- Pd3RhTe2 (space group Ibam): r2SCAN meta-GGA free-carrier plasma energy without interband screening 3.88 eV, minimum Drude plasma frequency over polarization directions 3.31 eV, lowest plasmon energy ħω_pl 14.54 eV, localized surface plasmon resonance quality factor −ε_1/ε_2 at 633 nm 0.34, α_s (opaque sample) 41 %, visible light transmittance of a 10 nm film 32 %
- Y3Ga2Al7 (space group Cmmm): r2SCAN meta-GGA free-carrier plasma energy without interband screening 3.73 eV, minimum Drude plasma frequency over polarization directions 2.98 eV, lowest plasmon energy ħω_pl 14.50 eV, localized surface plasmon resonance quality factor −ε_1/ε_2 at 633 nm 0.05, α_s (opaque sample) 38 %, visible light transmittance of a 10 nm film 18 %
- SrIn2Ga (space group P4/nmm): r2SCAN meta-GGA free-carrier plasma energy without interband screening 4.48 eV, minimum Drude plasma frequency over polarization directions 2.66 eV, lowest plasmon energy ħω_pl 11.35 eV, localized surface plasmon resonance quality factor −ε_1/ε_2 at 633 nm 0.15, α_s (opaque sample) 38 %, visible light transmittance of a 10 nm film 15 %
- Ta6PtSb (space group Pm-3): r2SCAN meta-GGA free-carrier plasma energy without interband screening 2.67 eV, lowest plasmon energy ħω_pl 21.03 eV, α_s (opaque sample) 40 %, visible light transmittance of a 10 nm film 14 %, avg. Im ε_inter for λ from 800 to 2500 nm 41
- La3Mg (space group C2/m): r2SCAN meta-GGA free-carrier plasma energy without interband screening 3.56 eV, minimum Drude plasma frequency over polarization directions 2.90 eV, lowest plasmon energy ħω_pl 10.36 eV, localized surface plasmon resonance quality factor −ε_1/ε_2 at 633 nm 0.70, α_s (opaque sample) 29 %, visible light transmittance of a 10 nm film 21 %
- Zn3Ga2Al2 (space group P-1): r2SCAN meta-GGA free-carrier plasma energy without interband screening 7.96 eV, minimum Drude plasma frequency over polarization directions 6.50 eV, lowest plasmon energy ħω_pl 13.72 eV, localized surface plasmon resonance quality factor −ε_1/ε_2 at 633 nm 0.96, α_s (opaque sample) 19 %, visible light transmittance of a 10 nm film 11 %
- Pd4Au3Ga (space group I4/mmm): r2SCAN meta-GGA free-carrier plasma energy without interband screening 4.19 eV, minimum Drude plasma frequency over polarization directions 4.09 eV, localized surface plasmon resonance quality factor −ε_1/ε_2 at 633 nm 0.47, α_s (opaque sample) 34 %, visible light transmittance of a 10 nm film 26 %, width of the hyperbolic frequency range 0.00 eV
- TaNbGaC (space group P-6m2): r2SCAN meta-GGA free-carrier plasma energy without interband screening 4.73 eV, minimum Drude plasma frequency over polarization directions 2.76 eV, lowest plasmon energy ħω_pl 20.91 eV, α_s (opaque sample) 47 %, visible light transmittance of a 10 nm film 25 %, width of the hyperbolic frequency range 0.00 eV
- Cu4Ag (space group Pmmn): r2SCAN meta-GGA free-carrier plasma energy without interband screening 8.53 eV, minimum Drude plasma frequency over polarization directions 8.06 eV, localized surface plasmon resonance quality factor −ε_1/ε_2 at 633 nm 1.6, α_s (opaque sample) 18 %, visible light transmittance of a 10 nm film 42 %, width of the hyperbolic frequency range 0.00 eV
- Ru2Te3Se (space group Pm): r²SCAN+rVV10 free-carrier plasma energy without interband screening 1.57 eV, minimum Drude plasma frequency over polarization directions 1.43 eV, lowest plasmon energy ħω_pl 20.10 eV, α_s (opaque sample) 51 %, visible light transmittance of a 10 nm film 24 %, width of the hyperbolic frequency range 0.00 eV
- Ba3Zn4Ge4 (space group Immm): r2SCAN meta-GGA free-carrier plasma energy without interband screening 2.36 eV, minimum Drude plasma frequency over polarization directions 1.04 eV, lowest plasmon energy ħω_pl 11.43 eV, α_s (opaque sample) 53 %, visible light transmittance of a 10 nm film 23 %, width of the hyperbolic frequency range 0.14 eV
- La2Pd3Zn4In (space group P-4m2): r2SCAN meta-GGA free-carrier plasma energy without interband screening 4.43 eV, minimum Drude plasma frequency over polarization directions 3.12 eV, lowest plasmon energy ħω_pl 12.08 eV, localized surface plasmon resonance quality factor −ε_1/ε_2 at 633 nm 0.63, α_s (opaque sample) 33 %, visible light transmittance of a 10 nm film 34 %